Calculated properties

According to GGA-PBEsol, the point defect Ge_Si (site 2 of 3) in La₂Pt₃NiSi₄ (C222) (substitution level 1/12) has a DOS within ~0.4 eV of EF of 0.547 states/eV per atom.

According to r2SCAN+SOC, the neutral point defect V_Sc (12-fold site) in Sc₅Pd₂Au (I4/mcm) (periodic cell with 32 atoms) has a DOS within ~0.4 eV of EF of 1.021 states/eV per atom.

At the r²SCAN level, the (010) surface of In2ZrF6 (C2/m) (15.5 Å film) shows an electron affinity (EA) of 3.43 eV.

At the PBEsol+D3(BJ) level, Hg₃Zn₁₂S₃As₂Se₁₀ (Cm) (far configuration) (remark: doubtful: it includes the strain energy of another functional's geometry) shows an E_int of the pair (< 0 for attraction) of -0.276 eV.

According to r²SCAN, the (001) orthorhombic yttrium orthoferrite surface (slab thickness = 10.3 Å) (remark: doubtful) has an electron affinity (EA) of 3.76 eV.

According to HSE, the neutral point defect V_Al (site 4 of 4) in Ga₄Al₄As₇Sb (Cm) (periodic cell with 32 atoms) (remark: doubtful: the moment doesn't fit the electron count, so bands are partly filled on this k-mesh) has a calculated maximum bandgap in the neighbourhood of the Fermi energy of 0.714 eV, a calculated ε(lowest unoccupied) − ε(highest occupied) of 0.000 eV, a total spin moment per cell of 1.5 μ_B and a largest local spin magnetic moment μ_spin of 0.304 μ_B.

At the GGA-PBEsol level, the point defect Te_As (site 2 of 2) in In₂Al₃As₄Sb (I4̄m2) (substitution level 1/12) shows a substitutional energy of 0.87 eV.

According to r²SCAN, BaFeRhAs₂ (I4̄m2) has a heat of formation of -0.69 eV per atom.

According to vdW-DF3-opt1, a neutral P interstitial in InAl5P6 (C222) (24-atom cell, from the pure elements) has an E_f of 3.22 eV.

According to HSE06+D3(BJ), a neutral Se-on-S antisite (site 1 of 3) in Hf4S3Se3Te2 (P1) (24-atom cell) has a DOS within ~0.4 eV of EF of 0.111 states/eV per atom.

According to rMS-RPBEl, a slab cut parallel to the (010) plane of Hf₂ZrIn₃ (t_film ≈ 13 Å, surface ∥ parent {110}_tet, Sn replacing the outermost In) has an E_vac − EF of 3.57 eV.

At the HSE level, a neutral Ti-on-Si antisite in Ti4SiN2 (Cmcm) (42-atom cell, from the pure elements) (remark: doubtful: it includes the strain energy of another functional's geometry) shows an E_f of 3.32 eV.

According to HSE, the (110) face of zinc selenide (ZnSe) (P4₂/mnm) (slab thickness = 12.1 Å) (remark: doubtful: the cell's symmetry or starting geometry may have kept it from a lower structure) has a calculated bandgap of 0.44 eV. When bulk ZnSe (F-43m) is measured, the band gap is 2.69 eV.

According to GGA-PBEsol, the point defect Si_P (next to 3 Al and 1 In) in InAl₃P₂As₂ (P1) (substitution level 1/12) has a substitutional energy of 2.04 eV.

At the HSE level, Cr4GeSe8 (F-43m) shows a DOS within ~0.4 eV of EF of 0.185 states/eV per atom, a spin polarization P close to the Fermi level of 59.73 % and a largest local spin magnetic moment μ_spin of 3.135 μ_B.

According to r2SCANh, the point defect N_O (site 2 of 2) in Mg₂VO₃ (Immm) (substitution level 1/18) (remark: doubtful) has a total spin moment per cell of 0.000 μ_B and a largest local spin magnetic moment μ_spin of 2.341 μ_B.